DFT results

* wurtzite ZnO doped with 4.17% Cd on the cation sites, zero stress, single Zn46Cd2O48 SQS, monodomain state: DFT (r2SCAN) (remark: not checked against measurements) stiffness coefficient C11 205 GPa, stiffness coefficient C12 127 GPa, stiffness coefficient C13 112 GPa, stiffness coefficient C33 215 GPa, stiffness coefficient C44 37 GPa
* atomic F adsorbed on TiN(111), with a full layer of O in the places of the next N, and H on one O in three, θ = 1.08 nm⁻²: r²SCAN+rVV10 (remark: an idealized termination; a bond of the surface opens) net atoms-in-molecules (Bader) charge on the adsorbate -0.65 e, Φ(with adsorbate) − Φ(without adsorbate) 0.25 eV, unsigned net spin moment of the adsorbate by Hirshfeld population analysis 0.00 μB
* adsorbate-free Ir (111) facet, surface Ir atom (bonded to 9 Ir, and to Si of the adsorbate; 0.1 Å above the adsorbate-free surface's top heavy atom; one of 3 alike) beside reacted Si2Cl6 (split into Cl2Si (on Ir), Cl3Si (on Ir) and Cl (on Ir)), θ = 0.98 nm⁻²: RPBE ΔSCF on r²SCAN+rVV10 geometries (remark: its lab check passed, but had no case like this; other products may be lower) iridium 4f7/2 electron binding energy below the Fermi level after calibration against a single experimental peak 60.47 eV, XPS chemical shift of Ir 4f7/2 from the substrate component -0.34 eV
* thermally driven atomic layer deposition of RhSi on RhSi(011) (MnP prototype, b < a < c, Si termination) with the RhF6 half-cycle followed by the SiH3CH3 half-cycle, doses: 10 Pa for 2 s then 100 Pa for 10 s, with 5 s purges: a mean-field microkinetic model on r²SCAN+rVV10//rev-vdW-DF2 (worse than guessing on published processes) (remark: this model missed its lab check; some by-products' volatility is assumed; saturation is unsure, as dense layers rebuild the surface; self-limited growth, off the film's composition) net Rh GPC at 100 °C 5.0 atoms/nm², net Si GPC at 100 °C 0.00 atoms/nm², net Rh GPC at 200 °C 5.3 atoms/nm², net Si GPC at 200 °C 1.7 atoms/nm²
* Mg-Sn co-doped wurtzite AlN with 12.5% Mg and 12.5% Sn on the cation sites, no applied stress, one SQS realization with cell contents Al36Mg6Sn6N48: r²SCAN+rVV10 effective coordination number of Al 3.9, mean Al bond length 1.897 Å, effective coordination number of Sn 4.0, mean Sn bond length 2.047 Å, effective coordination number of Mg 3.9, mean Mg bond length 2.050 Å
* amorphous Al2O3 surface with OH at an areal density of 7.2 nm⁻², surface O atom (bonded to H and 2 Al; donating an H bond to O; 2.5 Å below the adsorbate-free surface's top heavy atom) beside the adsorbed product of the step O-H* + HfCl4 → O-HfCl3* + HCl, θ = 0.90 nm⁻²: r²SCAN ΔSCF on r²SCAN+rVV10 geometries (remark: its lab check passed, but had no case like this; one small patch, and a learned potential made the glass; the surface is metastable, as it has a lower form; the product may have lower forms) O 1s binding energy (referenced to the vacuum level of the adsorbate-free surface, calibrated to one measured line) 537.93 eV, XPS chemical shift of O 1s from the substrate component 1.90 eV, initial-state contribution to the substrate-referenced oxygen 1s binding-energy shift 1.34 eV, final-state component of the O 1s CLS (referenced to the substrate line) 0.56 eV
* rutile germanium oxide (space group P42/mnm), N–vacancy complex (NO–VO), ground-state configuration in each charge state: hybrid DFT (HSE06) (remark: its two charges lie on unlike sites or axes; not checked against measurements) (1+/1-) defect level above the top of the valence band 3.15 eV, pressure dependence of the (+1/-1) level above EV, d(ET − EV)/dP 2 meV/GPa, pressure coefficient of the depth of the (+1/-1) charge transition level below the conduction band edge 50 meV/GPa
* trifluoroacetylacetone (enol) adsorbed on hydroxylated monoclinic HfO2(-111), with 2.3 terminal OH and 2.3 bridging OH per nm², molecularly adsorbed at 0.76 per nm²: HSE06-D3//r²SCAN+rVV10 (remark: not checked against measurements; at best metastable, as a reacted form is lower in r2SCAN+rVV10) adsorption energy, defined as E(adsorbate/surface) − E(surface) − E(free adsorbate) -1.44 eV